GGA-PBEsol run on SrIrIn4 (space group No. 51) finished: E_form = -0.39 eV atom⁻¹
GGA-PBEsol run on LiAgCuPS4 (space group No. 39) finished: E_form = -0.49 eV atom⁻¹
optPBE-vdW run on MoCoNi2Si5 (space group No. 44) (remark: doubtful: it includes the strain energy of another functional's geometry) finished: E_form = -0.21 eV atom⁻¹
r²SCAN+SOC run on Nb3WMo2 (space group No. 8) (remark: doubtful: it includes the strain energy of another functional's geometry) finished: E_form = -0.10 eV atom⁻¹
r²SCAN+D4 run on Li2ZnSiS4 (space group No. 82) finished: E_form = -1.24 eV atom⁻¹
SevenNet-l3i5 (machine-learned potential) run on Li4Zn2SiGeS8 (space group No. 5) finished: E_form = -0.96 eV atom⁻¹
PET-MAD-S 1.6+D3(BJ) (machine-learned potential) run on In2TeS4 (space group No. 12) finished: E_form = -0.55 eV atom⁻¹
r²SCAN+rVV10 run on MoW3O12 (space group No. 8) finished: E_form = -2.22 eV atom⁻¹
r²SCAN run on Sr4Pd8Bi3Sb (space group No. 42) finished: E_form = -0.69 eV atom⁻¹
PET-OMAD-S (machine-learned potential) run on Y2ZrZn3 (space group No. 164) finished: E_form = -0.30 eV atom⁻¹
r²SCAN+D3(BJ)-ATM run on CrB-type yttrium monosilicide (space group No. 63) finished: E_form = -0.95 eV atom⁻¹ [experimental value: formation enthalpy -135 kJ/mol (298 K)]
LDA run on CaLa2Zn (space group No. 71) (remark: doubtful: it includes the strain energy of another functional's geometry) finished: E_form = -0.08 eV atom⁻¹